1. bare Ru(0001), ordered monolayer of the sulfonic acid C4H10O3S (R-SO3H → RSO3* + ½ H2, R = butyl), 3.97 molecules per nm², 1 per cell: rev-vdW-DF2 (remark: this kind of calculation missed its lab check; such tilts were far too large) tail tilt angle θ from the surface normal 47 deg